DFT results

compound; space group; theory; result
sodium protactinium neptunium telluride (Na₂PaNpTe₄); P2/m; r2SCAN+rVV10; atomic volume 32.0 Å³/atom
Y₈GeP₃Te₃; R3̄m; r2SCAN+rVV10; product of resistivity and electron mean free path along the least favourable axis 54.6 ×10⁻¹⁶ Ω m²
CsAg2Br2Cl; Cmcm; r2SCAN+rVV10; "⟨q_Bader⟩(Cs) 0.86 e; ⟨q_Bader⟩(Ag) 0.46 e; ⟨q_Bader⟩(Br) -0.58 e; ⟨q_Bader⟩(Cl) -0.63 e"
lanthanum scandium rhodium antimonide (La₂ScRh₄Sb₃); P4̄m2; r²SCAN; "⟨q_Bader⟩(La) 1.55 e; ⟨q_Bader⟩(Sc) 1.47 e; ⟨q_Bader⟩(Rh) -1.00 e; ⟨q_Bader⟩(Sb) -0.18 e"
PbCd(SeO3)2; R-3; r2SCAN shifted to the HSE06 gap; "ordinary refractive index at 589 nm 2.14; c-axis refractive index at 589 nm 2.01"
PtAu₂ intermetallic; R3̄m; r²SCAN; "plasma frequency ωp 6.97 eV; root-mean-square Fermi velocity 8.76 ×10⁵ m/s; interconnect figure of merit ρλ 9.16 ×10⁻¹⁶ Ω m²; lowest plasma frequency ωp 6.44 eV; largest principal plasma frequency 7.22 eV; best-axis ρλ 8.13 ×10⁻¹⁶ Ω m²"
C16H14O6Zn; P21; r2SCAN with spin–orbit coupling; "SOC-induced valence-band spin splitting 0.00 meV; conduction-band spin splitting 0.00 meV"
cerium plutonium nitride (Ce₅PuN₆); C2/m; r²SCAN; density of states at the Fermi energy including spin-orbit interaction 0.84 per eV per atom